Calculated properties

When interstitial Co in monoclinic HfO2 in P21/c (net spin 2 μB at charge +1 and 1 μB at charge 0, in a metastable form at charge +1) is calculated with HISS, the generalized coordinate change ΔQ, charge states +1/0 is 4.34 amu^½ Å and the largest shift in atomic position between the relaxed +1 and 0 charge states is 0.26 Å.